Calculated properties

CaCuZnAl [R3m] was studied in hybrid DFT (HSE06), where its theoretical bandgap equals 0.00 eV.
Within hybrid DFT (HSE06), a cadmium-for-silver substitution (site 4 of 4) in Sr2Ag5Al3 [No. 21] (1 in every 15 substituted) is found to have a DOS within ~0.4 eV of EF of 0.282 states/eV per atom.
Neutral antisite silver on the palladium sublattice in CuPt-type PdAg (supercell size: 32 atoms, chemical potential limit: Pd-rich) was studied in SevenNet-l3i5 (machine-learned potential), where its defect formation enthalpy ΔHf equals 0.14 eV.
Within hybrid DFT (HSE06), NaBi3O4Br2 [Amm2] is found to have a theoretical largest spacing between adjacent energy levels near the Fermi level of 3.222 eV and a theoretical energy gap between occupied and unoccupied states of 3.222 eV.
Within DFT-PBEsol, BaCd2N2 [P-3m1] is found to have a mean atomic volume of 17.5 Å³/atom.
Within hybrid DFT (HSE06), a chlorine-for-sulfur substitution (next to 2 Ba and 4 Sr) in ordered Ba0.25Sr0.75S [No. 65] (1 in every 16 substituted) is found to have a theoretical largest spacing between adjacent energy levels near the Fermi level of 3.323 eV and a theoretical energy gap between occupied and unoccupied states of 0.000 eV.
A selenium-for-sulfur substitution (site 1 of 3) in La3CrAlS7 [No. 173] (1 in every 14 substituted) was studied in DFT-PBEsol, where its ΔE_sub equals 0.59 eV.
A neutral indium vacancy (site 3 of 8) in Au5In8Sb2 [No. 8] (45-atom supercell, elemental reference states) was studied in rev-vdW-DF2 (remark: doubtful: it includes the strain energy of another functional's geometry), where its defect formation enthalpy ΔHf equals 0.40 eV.
Within r²SCAN-L, a 2D sheet of ordered In0.25Ga0.75Se [No. 10] (1-layer slab) (remark: doubtful) is found to have an electron affinity χ of 3.91 eV.
Within DFT-PBEsol, LaCu3Ga4 [No. 123] is found to have a DOS within ~0.4 eV of EF of 0.450 states/eV per atom.
A gadolinium-for-titanium substitution in anti-CdI2-type Ti2O (1 in every 18 substituted) was studied in optB86b-vdW+U, where its DOS within ~0.4 eV of EF equals 0.520 states/eV per atom, its spin polarization ratio near the Fermi energy equals -4.11 %, its cell spin magnetic moment equals 7.12 μ_B and its maximum site-projected spin moment equals 6.915 μ_B.
Y6BiSe5 [No. 12] was studied in DFT (LDA), where its DOS within ~0.4 eV of EF equals 0.468 states/eV per atom.
Within r²SCAN+rVV10, the (010) surface of LaCoC [P21/c] (6.2 Å film) is found to have an electron affinity χ of 2.34 eV.
ordered Sn0.5Ge0.5Te2 [No. 82] was studied in PET-MAD-S 1.6+D3(BJ) (machine-learned potential), where its C44 equals 19.76 GPa, its ω_max(Γ) of the simulation cell equals 232.8 cm⁻¹, its isotropic Poisson ratio (VRH) equals 0.246, its vL (polycrystal) equals 2.508 km/s, its speed of sound (shear waves, polycrystal) equals 1.457 km/s and its θD^el equals 147.1 K.
A germanium-for-aluminum substitution in ordered Sc0.75Al0.25N [No. 10] (1 in every 4 substituted) was studied in DFT (r2SCAN), where its a-axis lattice constant equals 5.422 angstrom, its unit-cell parameter b equals 3.116 angstrom, its lattice constant c equals 10.36 angstrom, its ⟨dNN⟩ (dopant site, 6-fold coordination) equals 2.159 angstrom and its ΔV/V (per-atom volumes) equals 0.998 %.
Within mBEEF, neutral boron at an interstitial site in CaRh6Ge3Sb [No. 187] (33-atom supercell, elemental reference states) (remark: doubtful: it includes the strain energy of another functional's geometry) is found to have a defect formation enthalpy ΔHf of 1.14 eV.